First-principles data

Formula, Space group, Case, Functional, Remark, Result
monoclinic SnZrBr6, C2/m, -, r²SCAN+D3(BJ), doubtful, electron effective mass m* 1.18 mₑ
rhombohedral Ga2SeS, R3m, "+2% biaxial strain in (0001), no Poisson relaxation", rev-vdW-DF2, -, hole effective mass (harmonic mean over directions) 0.281 mₑ; ΔE vs. the undeformed cell 6.347 meV/atom; mean in-plane stress σ∥ (positive = tensile) 2.256 GPa
monoclinic La8P4Se2S, C2/m, uniaxial [010] strain of -0.8%, r²SCAN, -, "near-Fermi-level density of states (DOS, window half-width ≈ 0.4 eV) 0.545 states/eV per atom; ΔE vs. the undeformed cell 0.872 meV/atom; uniaxial normal stress (compression negative) -1.212 GPa"
tetragonal LuZnSbO, P4/nmm, -, r²SCAN, -, ΔEf -1.79 eV per atom
cubic AuBiAs, P213, -, PBEsol, -, bulk modulus B0 89 GPa
hexagonal SrPtO3, P6322, -, MACE-MPA-0 (machine-learned potential), -, frequency of the lowest Γ-point optical mode (negative values denote imaginary frequencies) 63.15 cm^-1
tetragonal MgHf2Ni9, P4/mmm, -, r²SCAN, -, average volume per atom 12.2 Å³/atom
Hf4MnRu, Pmmn, -, PET-OMat-S (machine-learned potential), -, average volume per atom 18.4 Å³/atom